CuInHfO4 (space group Imma) by MACE-MPA-0 (machine-learned potential) (remark: doubtful: the cells may differ in a second way, such as a distortion that only some of them made, so their differences needn't come from the stated change) => Hill-averaged shear modulus GH 57.65 GPa, modulus of elasticity (Hill average) 150.2 GPa, Γ-point frequency of the computational cell's topmost phonon branch 598.5 cm⁻¹